First-principles data

MgCd intermetallic (P3m1, No. 156) | DFT-PBE | density of electronic states g(E) within roughly 0.4 eV on either side of the Fermi level: 0.383 states/eV per atom
YScInN3 (yttrium scandium indium nitride) (I4mm, No. 107), (110) facet, 9.5 Å thick film | DFT-PBE | average nearest-neighbor distance: 2.255 Å | film thickness t from the outermost nuclear positions: 7.204 Å | shortest interatomic distance: 2.157 Å
VCoNiSi6 (vanadium cobalt nickel silicide) (I4mm, No. 107), (100) facet, 7.2 Å thick film | DFT-r2SCAN (remark: doubtful: it includes the strain energy of another functional's geometry) | specific surface energy: 1.6 J/m²
InGaSeTe (P3m1), neutral Se vacancy (next to 3 Ga), 32-atom cell, from the pure elements | PBE+D3(BJ) | E_f: 2.7 eV
InGaSe2 (indium gallium selenide) (Cm, No. 8), nanosheet, 1-layer-thick film | PBE+D3(BJ) | ionisation energy: 5.8 eV
Fe4AsP (P4mm) | revPBE (remark: not the ground state) | density of electronic states g(E) within roughly 0.4 eV on either side of the Fermi level: 0.914 states/eV per atom | spin polarization ratio near the Fermi energy: -60.54 % | largest single-site spin moment (m_max): 2.507 μ_B
Nb5CN4 (I4/m), (110) surface, 9.9 Å film | DFT-PBE (remark: doubtful: it includes the strain energy of another functional's geometry) | specific surface energy: 1.5 J/m²
Te (Pm-3m, No. 221), (001) facet, 6.4 Å thick film | DFT (LDA) (remark: doubtful: it includes the strain energy of another functional's geometry) | specific surface energy: 0.4 J/m²
NbW2MoSe8 (niobium tungsten molybdenum selenide) (Pmm2, No. 25), sulfur at the selenium position (S_Se) (next to 2 Mo and 1 W), substitution level 1/16 | DFT-PBE (remark: doubtful: it includes the strain energy of another functional's geometry) | energy of substitution: -0.3 eV
HAlO2 (Pa-3, No. 205), (001) facet, 9.5 Å thick film | DFT-PBEsol | specific surface energy: 0.9 J/m²; vs lab value: HAlO2 (boehmite, Cmcm): mean surface energy = 0.5 J/m² (surface enthalpy)
Si2CGe (P3m1, No. 156), neutral carbon vacancy (V_C), supercell size: 36 atoms, reference: pure elements | DFT-PBE (remark: doubtful: it includes the strain energy of another functional's geometry) | E_f: -2.6 eV
Zn5S2Se2Te (I-4m2, No. 119) | SevenNet-l3i5+D3(BJ) (machine-learned potential) | average volume per atom: 22 A^3/atom